DFT results

DFT (r2SCAN) gives Ga$_{2}$MnMgCa (P4/mmm, No. 123) a total magnetic moment per atom of 0.2 μB per atom.
rev-vdW-DF2 predicts that Hf2VS2Se4 (Cm) (+2% biaxial strain in the (001) plane) has a total magnetic moment per atom of 0.1 μB per atom.
DFT (PBEsol) gives CuPdPtNi (F$\bar{4}$3m, No. 216) a total magnetic moment per atom of 0.3 μB per atom.
WC gives Cu$_{3}$Mn$_{3}$Se$_{8}$ (R$\bar{3}$m, No. 166) (120° spin configuration) a total magnetic moment per atom of 0.0 μB per atom.